Simulation summary

AM05 gives Sn$_{3}$VS$_{8}$ (R$\bar{3}$m) an electronic DOS in a window of about ±0.4 eV centered on the Fermi energy of 0.429 states/eV per atom, a spin polarization near the Fermi level of 57.99 % and a max. atomic spin moment m$_{s}$ of 0.908 μB.

r²SCAN+rVV10 predicts that an arsenic-on-tin substitution ($\mathrm{As_{Sn}}$) in Sn$_{2}$Rh (I4/mcm) (site fraction 1/16) has an energy of substitution of 0.51 eV.